Calculated properties

According to hybrid DFT (HSE06), scandium-site silicon in C-type scandium oxide (substitutional on Wyckoff site 24d with 6 oxygen atoms around it at a mean 2.12 Å, each species in equilibrium with its pure element) (remark: a hybrid suits this metal reservoir poorly; not checked against measurements) has a defect formation enthalpy with the Fermi energy at midgap of 3.22 eV, a preferred defect charge q with the electron chemical potential at mid-gap of 1 e, a defect formation energy ΔHD,q (q = +1, EF = EV) of 0.36 eV and a defect formation energy ΔHD,q (q = -1, EF = EV) of 10.44 eV.
According to hybrid DFT (HSE06), a silicon interstitial defect in cubic boron arsenide (F-43m) (atoms exchanged with reservoirs of the pure elements) (remark: a lower state may be missing; not checked against measurements) has a defect formation enthalpy with the Fermi energy at midgap of 7.94 eV, a preferred defect charge q with the electron chemical potential at mid-gap of 0.00 e, a defect formation energy ΔHD,q (q = +2, EF = EV) of 6.15 eV, a defect formation energy ΔHD,q (q = 0, EF = EV) of 7.94 eV and a defect formation energy ΔHD,q (q = -1, EF = EV) of 9.46 eV.
At the r2SCAN with HSE06 band edges level, interstitial Si in zinc-blende ZnSe (F-43m) (with the pure elements as reservoirs) (remark: a lower state may be missing; not checked against measurements) shows a defect formation enthalpy with the Fermi energy at midgap of 3.93 eV and a preferred defect charge q with the electron chemical potential at mid-gap of 2 e.
According to r2SCAN+rVV10 with HSE06 band edges, antimony-site sodium in orthorhombic antimony selenide (substitutional on Wyckoff site 4c, surrounded by 6 selenium atoms at a mean 2.95 Å, atoms taken from and returned to the pure elements) (remark: not checked against measurements) has a defect formation enthalpy with the Fermi energy at midgap of -1.41 eV and a preferred defect charge q with the electron chemical potential at mid-gap of -2 e.
According to hybrid DFT (HSE06), In on Si's site in Si2ON2 (Cmc21) (with the pure elements as reservoirs) (remark: a lower state may be missing; not checked against measurements) has a defect formation enthalpy with the Fermi energy at midgap of 4.52 eV, a preferred defect charge q with the electron chemical potential at mid-gap of -1 e, a defect formation energy ΔHD,q (q = +1, EF = EV) of 6.81 eV, a defect formation energy ΔHD,q (q = 0, EF = EV) of 7.00 eV, a defect formation energy ΔHD,q (q = -1, EF = EV) of 7.82 eV and a defect formation energy ΔHD,q (q = -3, EF = EV) of 19.29 eV.
At the r2SCAN with HSE06 band edges level, Ag on Y's site in cubic Y2O3 (Ia-3) (on the 8a site with 6 O neighbours at a mean 2.28 Å, with the pure elements as reservoirs) (remark: not checked against measurements) shows a defect formation enthalpy with the Fermi energy at midgap of 9.54 eV and a preferred defect charge q with the electron chemical potential at mid-gap of -2 e.
At the rev-vdW-DF2 with HSE06 band edges level, germanium-site nitrogen in GeSi3 (P-4m2) (ordered structure, atoms exchanged with the bulk elements) (remark: not checked against measurements) shows a defect formation enthalpy with the Fermi energy at midgap of 1.11 eV and a preferred defect charge q with the electron chemical potential at mid-gap of 1 e.
According to r2SCAN with HSE06 band edges + a polaron self-interaction correction, silicon-site cadmium in quartz (silica) (P3221) (atoms exchanged with reservoirs of the pure elements) (remark: not converged with the cell's size; not checked against measurements) has a defect formation enthalpy with the Fermi energy at midgap of 8.79 eV and a preferred defect charge q with the electron chemical potential at mid-gap of -1 e.
According to hybrid DFT (HSE06), silicon-site cerium in zinc-blende GeSi (F-43m) (atoms exchanged with reservoirs of the pure elements) (remark: a hybrid suits this metal reservoir poorly; not checked against measurements) has a defect formation enthalpy with the Fermi energy at midgap of 1.32 eV, a preferred defect charge q with the electron chemical potential at mid-gap of -1 e and a defect formation energy ΔHD,q (q = -1, EF = EV) of 1.86 eV.
According to r2SCAN+rVV10 with HSE06 band edges, a carbon interstitial defect in gallium antimonide-I (atoms exchanged with reservoirs of the pure elements) (remark: an unsure finite-size correction; a lower state may be missing; not converged with the cell's size; not checked against measurements) has a defect formation enthalpy with the Fermi energy at midgap of 4.52 eV and a preferred defect charge q with the electron chemical potential at mid-gap of 0.00 e.
At the rev-vdW-DF2 with HSE06 band edges level, a carbon interstitial defect in tetragonal hafnium oxide (atoms exchanged with reservoirs of the pure elements) (remark: a lower state may be missing; not checked against measurements) shows a defect formation enthalpy with the Fermi energy at midgap of 4.32 eV and a preferred defect charge q with the electron chemical potential at mid-gap of 4 e.
At the hybrid DFT (HSE06) level, tellurium-site sulfur in rhombohedral antimony telluride (substitutional on Wyckoff site 6c, surrounded by 3 antimony atoms at a mean 3.00 Å, atoms taken from and returned to the pure elements) (remark: an unsure finite-size correction; not checked against measurements) shows a defect formation enthalpy with the Fermi energy at midgap of 0.11 eV, a preferred defect charge q with the electron chemical potential at mid-gap of 0.00 e and a defect formation energy ΔHD,q (q = 0, EF = EV) of 0.11 eV.
According to hybrid DFT (HSE06), a phosphorus interstitial defect in alpha-alumina (R-3c) (atoms exchanged with reservoirs of the pure elements) (remark: a lower state may be missing; not converged with the cell's size; not checked against measurements) has a defect formation enthalpy with the Fermi energy at midgap of 7.37 eV, a preferred defect charge q with the electron chemical potential at mid-gap of 3 e, a defect formation energy ΔHD,q (q = +4, EF = EV) of -6.90 eV, a defect formation energy ΔHD,q (q = +3, EF = EV) of -4.79 eV, a defect formation energy ΔHD,q (q = +1, EF = EV) of 4.64 eV and a defect formation energy ΔHD,q (q = -1, EF = EV) of 15.76 eV.
According to rev-vdW-DF2 with HSE06 band edges, cadmium-site tungsten in wurtzite cadmium selenide (atoms exchanged with reservoirs of the pure elements) (remark: not checked against measurements) has a defect formation enthalpy with the Fermi energy at midgap of 2.98 eV and a preferred defect charge q with the electron chemical potential at mid-gap of 2 e.
According to hybrid DFT (HSE06), boron-site tin in Al7BN8 (Cm) (ordered structure, atoms exchanged with the bulk elements) (remark: not checked against measurements) has a defect formation enthalpy with the Fermi energy at midgap of 1.25 eV, a preferred defect charge q with the electron chemical potential at mid-gap of 1 e, a defect formation energy ΔHD,q (q = +1, EF = EV) of -1.28 eV and a defect formation energy ΔHD,q (q = -1, EF = EV) of 6.25 eV.
At the r2SCAN with HSE06 band edges level, a sodium interstitial defect in α-silicon nitride (atoms exchanged with reservoirs of the pure elements) (remark: a lower state may be missing; not checked against measurements) shows a defect formation enthalpy with the Fermi energy at midgap of -0.31 eV and a preferred defect charge q with the electron chemical potential at mid-gap of 1 e.